Calculated properties

PBEsol on r²SCAN geometries predicts that an extra Sc atom in methyl-doped organosilicate glass (SiCOH) at one CH3 to three Si (charge 0, mean over cells' lowest sites) (remark: not checked against measurements; the glass is a bond-switching model) has a dissolution energy relative to bulk Sc of 1.06 eV and a solution energy (atomic Sc reference) of -3.47 eV. LAK with a full core hole on r²SCAN geometries predicts that an O atom (neighbours Ga at 1.86 Å (which has 5 O), Zn at 1.87 Å (4 O), Zn at 1.91 Å (4 O); 2.98 Å from the defect) at an O vacancy (charge +2; the missing O was bonded to 1 Ga and 3 Zn; nearest metals Zn at 1.7 Å, Ga at 2.3 Å, Ga at 2.6 Å, Zn at 2.8 Å and Zn at 2.8 Å) in amorphous oxide with a metal composition of In:Ga:Zn = 1:3:6 (1 eV broadening, energy scale calibrated to ZnO's measured peak) (remark: not checked against measurements; a learned potential made the glass; includes a lasting rearrangement of the glass) has an oxygen K-edge photoabsorption cross section at peak 1 of 2 of 0.96 Mb and an O K-edge absorption cross section at the 2nd of 2 peaks of 0.64 Mb. LAK ΔSCF on r²SCAN geometries predicts that an In atom (with a share of the trapped electrons; neighbours O at 2.10, 2.29 and 2.31 Å; nearest metal In at 3.26 Å; 1.68 Å from the defect) at an O vacancy with one H 3.2 Å away (charge -1; as H on metal; the missing O was bonded to 1 In, 1 Ga and 1 Zn; the metals nearest to the vacant site are In at 1.7 Å, In at 2.0 Å, In at 2.3 Å, Zn at 2.3 Å and Zn at 3.7 Å) in amorphous oxide with a metal composition of In:Ga:Zn = 5:1:6 (remark: not checked against measurements; a learned potential made the glass; the structure isn't a minimum in HSE06; metals trap two of the electrons, and in HSE06 such forms are almost never as stable as charge +1; without the cell's charged background, about 0.2 eV higher per unit of positive charge) has an EB(In 3d) − ⟨EB(In 3d, defect-free film)⟩ of -0.27 eV. PBEsol on HSE06 geometries gives F_O-Zr_Hf in monoclinic HfO2 (P21/c, #14) (charge 0, spin 1/2, on the O site with 3 Hf at a mean 2.08 Å, about C1 symmetry) an integrated spin density summed over all F sites of 0.04 electrons, an integrated spin density summed over all Hf sites of 0.27 electrons, an integrated spin density summed over all O sites of 0.29 electrons and an integrated spin density summed over all Zr sites of 0.40 electrons. r²SCAN+rVV10 gives Ni/Si(100)-p(2×2) (single adatom, clean surface with buckled dimers) (remark: the adatom is metastable, as it's lower once it enters or rearranges the surface; it lies within the top layers, so is no ordinary adatom) a shortest interatomic distance to Si at the equilibrium adsorption site (lowest in energy) of 2.21 angstrom, a perpendicular height over the clean surface's highest atom, in the most favorable site of -0.68 angstrom, a net Bader charge at the lowest-energy adsorption site of -0.67 e and a size of the adatom's Hirshfeld spin moment at its lowest-energy binding site of 0.00 Bohr magnetons. r²SCAN-D4//ωB97X-D3(BJ) gives the reactant complex of the gas-phase insertion InF3 + SiF2 → In(SiF3)F2 (singlet) (remark: not checked against measurements) a ΔH(298 K) relative to separated reactants of -121.0 kJ mol⁻¹. DFT-PBEsol gives the band of the bend of OH bonded to Si (one mode per cell) at the reacting site after the step O-HfCl(OH)2* + H2O → O-Hf(OH)3* + HCl (earlier: HfCl4 binds at O-H and loses Cl as HCl, then H2O replaces the grafted group's Cl with OH, releasing HCl (twice)) on α-cristobalite SiO2(101) with 4.9 single silanols per nm² (1.6 nm² cell) (remark: not checked against measurements; the product may have lower forms) an out-of-plane IR intensity per cell of 20 km/mol. HSE06 on r²SCAN geometries gives an O atom (bonded to 3 In and 1 Ga; 2.84 Å from the defect) at an O vacancy (charge +2; the missing O was bonded to 3 In; nearest metals In at 2.5 Å, In at 2.6 Å, In at 2.9 Å, Ga at 3.1 Å and In at 3.2 Å) in a-InGaO (In:Ga = 3:1) (remark: such values missed their lab check; a learned potential made the glass; includes a lasting rearrangement of the glass) an electric quadrupole coupling constant C_Q of the O-17 nucleus of -2.16 MHz. DFT-r2SCAN predicts that a Ga atom (bonded to 4 O; 2.36 Å from the defect) at interstitial H (charge -1; as a hydroxyl; nearest metals Ga at 2.4 Å, Zn at 2.5 Å, In at 2.6 Å, In at 2.8 Å and In at 2.9 Å) in amorphous oxide with a metal composition of In:Ga:Zn = 3:1:1 (remark: not checked against measurements; a learned potential made the glass; it may ionize in a larger cell; metals trap two of the electrons, and in HSE06 such forms are almost never as stable as charge +1; includes a lasting rearrangement of the glass; without the cell's charged background, about 0.2 eV higher per unit of positive charge; with the core hole its sign may differ) has an initial-state Ga 1s core-level binding energy shift relative to the Ga average in the defect-free film of 0.36 eV and a defect-induced initial-state shift in the Ga 1s binding energy of the same atom of 0.36 eV. PBEsol on HSE06 geometries predicts that Mg_C-Si_C in diamond (C) (charge -1, spin 1/2, about Cs symmetry) has an integrated spin density summed over all C sites of 0.96 electrons, an integrated spin density summed over all Mg sites of 0.03 electrons and an integrated spin density summed over all Si sites of 0.02 electrons. LAK on r²SCAN geometries predicts that an H atom (no metal; nearest O at 2.62 and 2.70 Å; H at 0.746 Å) at an O vacancy with two H 2.3 and 2.4 Å away (charge +1; as H2; the missing O was bonded to 3 Ga; the metals nearest to the vacant site are Ga at 1.7 Å, Ga at 2.6 Å, Ga at 2.8 Å, Ga at 2.9 Å and Ga at 3.4 Å) in a-GaZnO (Ga:Zn = 5:1) (remark: not checked against measurements; a learned potential made the glass; this form is never the stable one in HSE06) has a ¹H isotropic hyperfine parameter a of 14.5 MHz, a ¹H hyperfine interaction along the principal axis of weakest coupling of 12.6 MHz, a ¹H A-tensor principal value (middle by absolute value) of 13.4 MHz and a ¹H hyperfine coupling tensor principal component (largest in magnitude) of 17.5 MHz. LAK on r²SCAN geometries predicts that an O atom (bonded to 4 In; 2.66 Å from the defect) at an O vacancy holding one H (charge -1; as H on metal; the missing O was bonded to 3 In; nearest metals In at 1.7 Å, In at 1.9 Å, In at 2.2 Å, In at 3.3 Å and In at 3.7 Å) in amorphous In2O3 (remark: such values missed their lab check; a learned potential made the glass; the structure isn't a minimum in HSE06; it may ionize in a larger cell; metals trap two of the electrons, and in HSE06 such forms are almost never as stable as charge +1) has an electric quadrupole coupling constant C_Q of the O-17 nucleus of 1.71 MHz. DFT-r2SCAN gives Bi solute atom at a CSL interface of Cu(111) and Ti(0001) (most stable site, one solute atom per 0.66 nm², matched at 4:3 surface cells, rotated by 30°, Ti strained by -0.6% and -0.6%) (remark: an idealized interface, with no sites tried inside the Ti) a distance from the Bi solute to the nearest Cu atom of 2.56 angstrom, a distance from the Bi solute to the nearest Ti atom of 2.72 angstrom and a bismuth solute atomic volume from Voronoi analysis of 14.7 Å³. r²SCAN+rVV10 gives an SnS-type monolayer of PbGeTe2 (Ge and Te above, Pb and Te below) (in a form with the polar displacement turned along the zigzag axis, on the polar form's lattice) (remark: not checked against measurements) an E − E_polar of 92.74 meV per 4-atom cell. rev-vdW-DF2 predicts that a single Zn adatom on clean AlN(10-10) (remark: the same calculation in r2SCAN+rVV10 missed its lab check on metal adatoms) has an adatom binding energy relative to the free atom (negative = bound) of -0.751 eV. TASK on r²SCAN geometries predicts that Hf_Ge-doped rutile-type GeO2 (P42/mnm) at 2.08% Ge-site occupancy (7.5×10^20 cm^-3) (periodic array of neutral dopants, at the undoped r2SCAN lattice, no spin-orbit coupling) (remark: not checked against measurements) has a number of delocalized host-band carriers per dopant atom of 0.00. r²SCAN+rVV10 gives the etch step (*N)SiF3 + HF(g) + MeOH(g) → *NH + CH3OH(g) + SiF4(g) (HF breaking the last Si-N back bond, with MeOH as the proton's relay; once the site has reacted with 2 HF; the site also has a dative bond) on β-Si3N4(0001) with 6.0 × 10¹⁴ NH2/cm² and 6.0 × 10¹⁴ NH/cm² (1.50 nm² cell) (remark: the reference surface relaxed to a lower form) an energy of the highest occupied state of the initial slab, referenced to vacuum of -4.97 eV, a LUMO level of the slab before the etch step (E_vac = 0) of -0.90 eV, a top of the slab's occupied states relative to vacuum at the end of the step, with any evolved gas removed of -4.28 eV and a lowest unoccupied eigenvalue of the reacted slab, referenced to the vacuum level, with no gas-phase products present of -0.55 eV. DFT-HSE06 gives Hf_Y in bixbyite Y2O3 (on the Y site with 6 O neighbours at a mean 2.28 Å, net spin 1 μB at charge 0 and 0 μB at charge -1, in a metastable form at charge 0) (remark: a lower electronic state was found; the host also self-traps holes; such energies were too low in their lab check) a vertical emission energy for radiative hole capture at charge state -1 of 4.07 eV. RPBE//rev-vdW-DF2 predicts that *HCOOH → *HCOO + *H on CH2CHCH2*-precovered Rh(111), 3.0 CH2CHCH2* nm⁻² (1.01 nm² cell) (remark: the reactant is unbound in this method, so this means little) has a transition-state energy relative to the adsorbed reactant of 0.26 eV. LAK gives B interstitial in a stack of amorphous Al2O3 between two TiN(001) electrodes with 5.2 more O per nm² (2.5 Å from the electrode's outer plane at interface 1, 8.6×10¹³ per cm²) (remark: one site in one model) a defect-induced gain in Bader electrons of the electrode of 1.06 and a Bader charge of the B atom of 2.46 e. LAK on r²SCAN geometries predicts that an O atom (bonded to 4 Zn; 3.82 Å from the defect) at an O vacancy with one H 2.5 Å away (charge -1; as H on metal; the missing O was bonded to 1 In and 3 Zn; the metals nearest to the vacant site are In at 1.6 Å, Zn at 1.8 Å, Zn at 1.8 Å, Zn at 2.1 Å and In at 3.4 Å) in a-InZnO (In:Zn = 1:2) (remark: such values missed their lab check; a learned potential made the glass; it may ionize in a larger cell; metals trap two of the electrons, and in HSE06 such forms are almost never as stable as charge +1) has an electric quadrupole coupling constant C_Q of the O-17 nucleus of 2.60 MHz. LAK on r²SCAN geometries predicts that an O atom (bonded to 3 In and 1 Zn at 1.97 to 2.33 Å) in a-InZnO (In:Zn = 2:1) (defect-free, quenched sample 7) (remark: such values missed their lab check; a learned potential made the glass) has an electric quadrupole coupling constant C_Q of the O-17 nucleus of 0.94 MHz. r²SCAN+rVV10 predicts that the clean (110) surface of rutile-phase SnO2 following HF adsorption to a coverage of 4.7 molecules/nm² (1.29 nm² cell) (remark: sensitive to the slab's thickness) has a ΔE_vac vs. the unmodified surface (referenced to the potential deep in the slab) of 0.22 eV. DFT-r2SCAN gives an O atom (bonded to 1 In and 2 Zn; 3.06 Å from the defect) at an O vacancy (charge +2; the missing O was bonded to 2 In and 1 Zn; nearest metals In at 2.3 Å, Zn at 2.6 Å, Zn at 2.8 Å, In at 2.9 Å and Zn at 3.2 Å) in amorphous oxide with a metal composition of In:Ga:Zn = 2:1:2 (remark: not checked against measurements; a learned potential made the glass; without the cell's charged background, about 0.2 eV higher per unit of positive charge; with the core hole its sign may differ) an initial-state O 1s core-level binding energy shift relative to the O average in the defect-free film of 0.65 eV and a defect-induced initial-state shift in the O 1s binding energy of the same atom of 0.41 eV. rev-vdW-DF2//r²SCAN+rVV10 predicts that the reaction Zr(OCH3)3* + F* + Si(CH3)3(OCH3)(g) → Zr(OCH3)4* + SiF(CH3)3(g) at a top Zr atom (originally bonded to 6 F; already out on the surface, 6.4 Å from its lattice site) on fluorinated monoclinic ZrO2(-111) surface at a F coverage of 18.0 nm⁻² (in a rebuilt form of the surface, 1.33 nm² cell) (remark: not checked against measurements; includes a rearrangement of the surface; the surface has many rebuilt forms, and lower ones may exist; the surface is metastable, as it has a lower form) has a ligand-uptake reaction energy of -0.50 eV. DFT-r2SCAN gives sphalerite-type ZnO with Li and B occupying 25% and 25% of the cation sublattice, respectively (stress-free, one quasi-random Zn24Li12B12O48 cell) (remark: not checked against measurements) a relative energy with respect to the wurtzite phase of 11.3 meV per formula unit. DFT (LDA) predicts that magnesium and tungsten co-doped HfO2, antipolar orthorhombic phase (Pbca), at 6.25% and 6.25% of cation sites, respectively (stress-free, one quasi-random Hf28Mg2W2O64 cell) (remark: not checked against measurements) has an energy relative to the polar orthorhombic Pca2_1 phase of -13.2 meV per formula unit. HISS gives O on C's site near the interface of nitrided SiO2 on the polar faces of 4H-SiC (6.8 Å into the 4H-SiC from interface 1, the Si face, (0001), of 4H-SiC against nitrided SiO2) (remark: one site in one model; shallow levels aren't counted) a q(EF = E_VBM), 4H-SiC of 2 e and a most stable charge state when EF lies at the CBM of 4H-SiC of 0.00 e. RPBE//rev-vdW-DF2 gives the reaction HCl* + O* → OH* + Cl* on Al/Ru-terminated RuAl(110) (remark: not checked against measurements) a ΔrE for separately adsorbed species of -0.94 eV. r²SCAN on HSE06 geometries gives Pd_Zn in ZnO (charge -1, spin 1/2, about Cs symmetry, nucleus: O with 3 Zn at 1.93 Å and 1 Pd at 2.31 Å, 2.31 Å from the atom with the most spin) an eQV_zz/h at the ¹⁷O nucleus of 1.27 MHz and a N↑ − N↓ in the atom's Voronoi cell of 0.085 electrons. RPBE on r²SCAN+rVV10 geometries gives an orthorhombic (Pca2_1) Hf0.5Zr0.5O2(001) ferroelectric capacitor with W(110) electrodes at zero bias (8 cation planes thick, ordered alloy, bcc W strained to fit the film, abrupt single-domain model, polarization counted from cubic fluorite, with Zr in place of all the outermost cations at its top interface, at the top electrode) (remark: the same calculation in r2SCAN+rVV10 missed its lab check; includes any change in the interface's bonding) a Φn(P away from electrode) − Φn(P toward electrode) of -0.49 eV. RPBE//rev-vdW-DF2 predicts that the reaction Al(C2H5)3* → Al(C2H5)2* + C2H5* on Al-terminated γ-TiAl(110) precovered with 6.6 I per nm² (1.37 nm² cell) (remark: the surface itself rearranges; may include a further rebuilding of the surface; only an estimate, as no saddle converged; the reactant is unbound in this method, so this means little) has a transition-state energy relative to the adsorbed reactant of 2.19 eV.